DFT results

At the r2SCAN+rVV10 level, a surface O atom (bonded to 2 Hf, and to Zn of the adsorbate; level with the adsorbate-free surface's top heavy atom) beside intact adsorbed ZnEt2 on bare monoclinic HfO2(-111) (coverage 0.76 per nm²) shows a shortest bond length O-Hf of 1.99 Å, a longest bond length O-Hf of 2.05 Å and a bond length O-Zn (to the adsorbate) of 2.07 Å.